Computed values

r²SCAN+rVV10 gives CaCu5-type LaNi5 (P6/mmm) a bulk modulus B of 152 GPa. As measured, it has a bulk modulus of 127 GPa (hexagonal).